| Crystal | Case | Method | Remark | Result |
|---|---|---|---|---|
| Mo(110) (clean surface) | reaction C4H9S* + H2 → BuSH + H* at a full inhibitor layer of butanethiol (bound by BuSH → C4H9S* + ½ H2; 5.9 per nm²), simulation cell cross-section 1.54 nm² | r2SCAN+rVV10 | - | atoms-in-molecules (AIM) charge of the reacting S atom at the transition state -0.47 e |
| bare TiN(100) | (ethylcyclopentadienyl)(pyrrolyl)ruthenium adsorbed on a full inhibitor layer of bis(dimethylamino)dimethylsilane (bound by SiMe2(NMe2)2 → SiC4H12N* + C2H6N*; 1.1 per nm²), less one molecule per cell,, 1.78 nm² cell | transition-state theory on r2SCAN+rVV10 | not checked against measurements; with estimated vibrations | k_B T² d ln k_des/dT for molecular desorption at 250 °C 2.69 eV; log10 of the attempt frequency for molecular desorption in s⁻¹ at 250 °C 17.9; common logarithm of k_des in s⁻¹ for the molecularly adsorbed species leaving intact at 150 °C -14.1; common logarithm of k_des in s⁻¹ for the molecularly adsorbed species leaving intact at 250 °C -8.0; common logarithm of k_des in s⁻¹ for the molecularly adsorbed species leaving intact at 350 °C -3.8 |